Calculated properties

hexagonal diiron phosphide (P-62m) by vdW-DF3-opt2 (remark: in its own antiferromagnetic order) => net moment 0.00 μB per atom [experimental value: saturation moment per atom = 0.98 μB (hexagonal)]
hexagonal uranium diboride (P6/mmm) by r2SCAN0 => net moment 0.53 μB per atom
hexagonal Fe2BP3O12 (P63/m) by r2SCAN+U (remark: in its own antiferromagnetic order) => net moment 0.00 μB per atom
MoI2 (Cmce) by PBE0 (remark: it relaxed far from the starting structure) => net moment 0.00 μB per atom
pyrite-type rhodium diselenide by DFT-LDA => net moment 0.00 μB per atom
spinel FeV2O4 by HSE => net moment 1.14 μB per atom [experimental value: saturation moment per atom = 0.279 μB (spinel)]
monoclinic K2EuGeSe5 (P21/c) by r²SCAN => net moment 0.78 μB per atom
cubic CsOs2O6 (Fd-3m) by HSE06+D3 => net moment 0.03 μB per atom